Calculated properties

Formula, Symmetry, Method, Remark, ΔE_f [eV/atom]
C3H5NO2, P-1, r2SCAN+rVV10, doubtful: it includes the strain energy of another functional's geometry, -0.51